Computed values

[r2SCAN+rVV10] monoclinic Cl7FGe2Sn in Cm, monoclinic: ΔE_f = -1.2 eV atom⁻¹
[BLYP] Cu2InAlO4 in P2/m (remark: doubtful: it includes the strain energy of another functional's geometry): ΔE_f = -1.6 eV atom⁻¹
[WC] cubic La2Ni2O7 in Fd-3m, cubic (remark: doubtful: it includes the strain energy of another functional's geometry): ΔE_f = -1.9 eV atom⁻¹
[hybrid DFT (HSE06)] trigonal Ag2Cu7 in P-31m, trigonal: ΔE_f = 0.1 eV atom⁻¹
[MS-PBEl] trigonal Se3Te3TiZr2 in P3m1, trigonal (remark: doubtful: it includes the strain energy of another functional's geometry): ΔE_f = -1.1 eV atom⁻¹
[DFT (r2SCAN)] Co2CuPtRu2Si6 in Pm: ΔE_f = -0.3 eV atom⁻¹
[r2SCAN-L] hexagonal Al3Nb2Pt in P63/mmc, hexagonal (remark: doubtful: it includes the strain energy of another functional's geometry): ΔE_f = -0.7 eV atom⁻¹
[SevenNet-l3i5 (machine-learned potential)] cubic PuS in Pm-3m, cubic: ΔE_f = -1.5 eV atom⁻¹; vs lab value: PuS (Fm-3m): formation enthalpy -105 kcal/mol, or -2.2766 eV/atom (298 K)
[DFT (r2SCAN)] orthorhombic Co2La3Sn7 in Cmmm, orthorhombic (remark: doubtful: it includes the strain energy of another functional's geometry): ΔE_f = -0.6 eV atom⁻¹
[DFT (PBEsol)] Ag2MgGeSe3Te in Cm: ΔE_f = -0.4 eV atom⁻¹
[DFT-LDA] orthorhombic AsCsLa in Imm2, orthorhombic (remark: doubtful: it includes the strain energy of another functional's geometry): ΔE_f = -0.4 eV atom⁻¹
[optB86b-vdW] NbW3Co8 in P-4m2 (remark: doubtful: it includes the strain energy of another functional's geometry): ΔE_f = 0.0 eV atom⁻¹
[DFT (PBEsol)] MgZn7S8 in I-42m: ΔE_f = -0.9 eV atom⁻¹
[PET-OMat-S (machine-learned potential)] tetragonal As2LiNi2 in I4/mmm, tetragonal: ΔE_f = -0.4 eV atom⁻¹
[DFT (PBEsol)] tetragonal Al5IrNi3Pt in P4mm, tetragonal: ΔE_f = -0.8 eV atom⁻¹
[DFT-LDA] Ag2Sn3GeAs6 in P1 (remark: doubtful: it includes the strain energy of another functional's geometry): ΔE_f = 0.1 eV atom⁻¹